With r2SCAN shifted to the HSE06 gap, we obtain for hexagonal chromium disilicide a n⊥c (λ = 589 nm) of 6.34 and a refractive index for 589 nm light polarised parallel to the c-axis of 4.79. Measurements on CrSi2 (P6222) find a refractive index of 2.458 (at 400 nm, polycrystalline film) and a refractive index of 5.462 (at 1549.8 nm, polycrystalline film).
Calculations on Cs3Ba4(CO3)3F5 [P6_3mc, #186] with r2SCAN shifted to the HSE06 gap yield a n⊥c (λ = 589 nm) of 1.61 and a refractive index for 589 nm light polarised parallel to the c-axis of 1.63.
Calculations on NaCrF6 [P-1] with r2SCAN+U shifted to the HSE06 gap yield a refractive index at 32° from [001] at a wavelength of 589 nm of 1.69, an index of refraction at 589 nm along a principal axis tilted 55° from a of 1.71 and a RI at 589 nm (vibration direction 29° from b) of 1.72.
With r2SCAN+U shifted to the HSE06 gap, we obtain for CrSnSbO6 [P-31c, #163] a n⊥c (λ = 589 nm) of 2.12 and a refractive index for 589 nm light polarised parallel to the c-axis of 2.01.
With r2SCAN+rVV10 shifted to the HSE06 gap, we obtain for CsH2SI [Pmma, #51] a refractive index along the a axis at 589 nm of 1.68, a nb(589 nm) of 1.79 and a refractive index for 589 nm light polarised parallel to the c-axis of 1.75.
Calculations on C30H14CuF8O4 [P-1] with r2SCAN+rVV10 shifted to the HSE06 gap yield a RI at 589 nm (vibration direction 33° from b) of 1.66, a refractive index at 36° from [001] at a wavelength of 589 nm of 1.77 and an index of refraction at 589 nm along a principal axis tilted 37° from a of 1.93.
With r2SCAN+U shifted to the HSE06 gap, we obtain for CsMn(PO4)2 [C2/m, #12] a refractive index at 17° from [001] at a wavelength of 589 nm of 1.62, an index of refraction at 589 nm along a principal axis tilted 23° from a of 1.98 and a nb(589 nm) of 2.00.
With r2SCAN shifted to the HSE06 gap, we obtain for Sr2Cu2US5 [C2/m, #12] a nb(589 nm) of 2.52, an index of refraction at 589 nm along a principal axis tilted 6° from a of 2.52 and a 589 nm index of refraction with vibration direction nearly normal to (001) of 2.85.
Calculations on NpHfN2Te [P2_1/m, #11] with r2SCAN shifted to the HSE06 gap yield an index of refraction at 589 nm along a principal axis tilted 24° from a of 3.35, a RI at 589 nm (vibration direction 15° from b) of 3.63 and a refractive index at 4° from [001] at a wavelength of 589 nm of 3.77.
Calculations on Pb2UO2(TeO3)3 [P2_1/c, #14] with r2SCAN shifted to the HSE06 gap yield an index of refraction at 589 nm along a principal axis tilted 8° from a of 2.15, a 589 nm index of refraction with vibration direction nearly normal to (001) of 2.19 and a nb(589 nm) of 2.20.
Calculations on Rb2TlYCl6 [P21/c] with r2SCAN+rVV10 shifted to the HSE06 gap yield an index of refraction at 589 nm along a principal axis tilted 29° from a of 1.75, a refractive index at 61° from [001] at a wavelength of 589 nm of 1.76 and a nb(589 nm) of 1.76.
With r2SCAN+U shifted to the HSE06 gap, we obtain for Mn2Ti3O8 [C2/m, #12] a 589 nm index of refraction with vibration direction approximately normal to (100) of 2.22, a nb(589 nm) of 2.32 and a refractive index at 8° from [001] at a wavelength of 589 nm of 2.35.
With r2SCAN+U shifted to the HSE06 gap, we obtain for Ba3VO5 [P4/ncc, #130] a n⊥c (λ = 589 nm) of 1.96 and a refractive index for 589 nm light polarised parallel to the c-axis of 1.99.
Calculations on C12H13ClN2OS [P-1, #2] with r2SCAN+rVV10 shifted to the HSE06 gap yield an index of refraction at 589 nm along a principal axis tilted 44° from a of 1.75, a refractive index at 11° from [001] at a wavelength of 589 nm of 1.83 and a RI at 589 nm (vibration direction 48° from b) of 1.90.
With r2SCAN shifted to the HSE06 gap, we obtain for CsRbTcF6 [P-31c, #163] a n⊥c (λ = 589 nm) of 1.47 and a refractive index for 589 nm light polarised parallel to the c-axis of 1.46.
With r2SCAN shifted to the HSE06 gap, we obtain for Cu2GaSbS4 [Pmn2_1, #31] a refractive index along the a axis at 589 nm of 4.21, a nb(589 nm) of 3.49 and a refractive index for 589 nm light polarised parallel to the c-axis of 3.72.
Calculations on CoIn2GeO6 [R3] with r2SCAN+U shifted to the HSE06 gap yield a n⊥c (λ = 589 nm) of 2.08 and a refractive index for 589 nm light polarised parallel to the c-axis of 2.02.
Calculations on KIBr6 [P1] with r2SCAN+rVV10 shifted to the HSE06 gap yield an index of refraction at 589 nm along a principal axis tilted 23° from a of 2.41, a refractive index at 46° from [001] at a wavelength of 589 nm of 2.55 and a RI at 589 nm (vibration direction 20° from b) of 2.69.
With r2SCAN shifted to the HSE06 gap with spin–orbit coupling, we obtain for BeTe (beryllium telluride) [P-3m1, #164] a n⊥c (λ = 589 nm) of 2.75 and a refractive index for 589 nm light polarised parallel to the c-axis of 2.69. When BeTe (F-43m) is measured, the refractive index is 2.65 (at 589 nm).
Calculations on Ca2NI [P6_3/mmc, #194] with r2SCAN shifted to the HSE06 gap yield a n⊥c (λ = 589 nm) of 2.32 and a refractive index for 589 nm light polarised parallel to the c-axis of 2.40.
Calculations on Na2AgCeCl8 [P-1, #2] with r2SCAN+rVV10 shifted to the HSE06 gap yield a refractive index at 32° from [001] at a wavelength of 589 nm of 1.66, a RI at 589 nm (vibration direction 28° from b) of 2.06 and an index of refraction at 589 nm along a principal axis tilted 36° from a of 2.15.
Calculations on Sc2CrF8 [C2/m, #12] with r2SCAN+U shifted to the HSE06 gap yield a refractive index at 26° from [001] at a wavelength of 589 nm of 1.53, a nb(589 nm) of 1.54 and an index of refraction at 589 nm along a principal axis tilted 13° from a of 1.58.
Calculations on NaRhTe2 [P-3m1, #164] with r2SCAN+rVV10 shifted to the HSE06 gap yield a n⊥c (λ = 589 nm) of 4.05 and a refractive index for 589 nm light polarised parallel to the c-axis of 2.73.
With r2SCAN+rVV10 shifted to the HSE06 gap, we obtain for NaTbSnCl6 [P-31c] a n⊥c (λ = 589 nm) of 1.96 and a refractive index for 589 nm light polarised parallel to the c-axis of 1.94.